1. hydroxylated bixbyite In2O3(111), with 3.4 bridging OH per nm², after adsorbing 4.5 HCl per nm², 1.78 nm² cell: r²SCAN+rVV10 (remark: a rebuilt layer, which a real surface needn't reach; from a provisional projection) average ICOHP of the H-O bonds for added H coordinated to 1 O -9.05 eV, mean ICOBI per H–O bond, added H with 1 O neighbors 0.76
2. initially bare Si(100), with buckled dimers (p(2×2)), then modified (added HF: 1.7 per nm²), recoil ejection of H from the surface, kick along the outward normal to the H atom, which has 1 H-Si bond to the surface and lies 0.07 Å below the highest atom, 1.18 nm² cell at 0 K: r²SCAN+rVV10 on r²SCAN geometries (remark: the same calculation in r2SCAN missed its lab check on differences between elements' cohesive energies) unrelaxed removal energy of neutral H (all atoms fixed) 3.50 eV
3. nickel(II) oxide (NiO) (R-3m, No. 166): optB88-vdW//rev-vdW-DF2 (remark: not checked against measurements; open d shells are described poorly without a U) ΔGf(200 °C) from Ni(s) and O2(g, 1 bar), harmonic approximation -0.635 eV atom⁻¹, ΔGf(300 °C) from Ni(s) and O2(g, 1 bar), harmonic approximation -0.592 eV atom⁻¹, ΔGf(400 °C) from Ni(s) and O2(g, 1 bar), harmonic approximation -0.549 eV atom⁻¹
4. β-Si3N4 (P63/m), Ti on Si's site next to interstitial H, charge 0, spin 1/2, about Cs symmetry, nucleus: Si with 4 N at 1.67 to 1.74 Å, 3.2 Å from the atom with the most spin: PBEsol on HSE06 geometries (remark: the isotropic part lacks core polarization) ²⁹Si a_iso -37.5 MHz, b(²⁹Si) (A∥ = a + 2b) -2.04 MHz
5. H2F3⁻ attack on a GeH2(SiH3)-SiH3 cluster representing SiGe with Ge–Si bond rupture in aqueous medium, 3 additional explicit water molecules, 1 M etchant, direct pathway without adduct formation: ωB97M-V/SMD//B3LYP-D4 (remark: this method missed its lab check) relative electronic energy of the pre-reactive complex (separated reactants set to zero) -20.7 kJ mol⁻¹, electronic energy of the transition state relative to the separated reactants (Ge-F forms, Ge-Si breaks and 2 H transfers) 118.9 kJ/mol, relative electronic energy of the product complex (separated reactants set to zero) -29.0 kJ mol⁻¹
6. Ge(111) surface covered with adsorbed hydrogen, reaction SiCl4(g) + H* → SiCl3* + HCl(g) (exchange with a surface group; the two bonds swap partners) at a surface Ge atom, 1.25 nm² surface cell: rev-vdW-DF2//r²SCAN+rVV10 (remark: not checked against measurements) activation energy from the adsorbed state 2.02 eV, TS energy vs. separated reactants 1.78 eV, Ea,rev (from adsorbed products) 1.70 eV, maximum uphill energy along the full pathway through desorption, from any state to any later one 2.02 eV
7. rutile phase of TiO2, C2/m phase under (111) epitaxial strain to match IrO2: r²SCAN+rVV10 (remark: not checked against measurements; its symmetry isn't settled) average bond length dav of Ti 1.944 angstrom, min. Ti bond length 1.846 angstrom, effective number of neighbours coordinating titanium 5.8, maximum Ti displacement from the ideal position 0.16 angstrom, maximum O displacement from the ideal position 0.02 angstrom
8. hydrogenated amorphous Si network (H12Si108) in which 10% of the atoms are H, reaction Si-H + H2 → Si-H + H2 of one molecule with one Si-H bond, at one 1.5 Å bond picked for a low transition state, with the attacked Si bonded to 1 H and 3 Si, and the leaving H to 1 Si: rev-vdW-DF2 on r²SCAN+rVV10 geometries (remark: the same calculation in r2SCAN+rVV10 missed its lab check on reaction energies; a learned potential made the glass; some cells of the glass have a lower form; an exchange, so it measures only a rearrangement of the glass) E(reacted glass) + E(gas-phase by-product) − E(pristine glass) − E(gas-phase reactant) 0.00 eV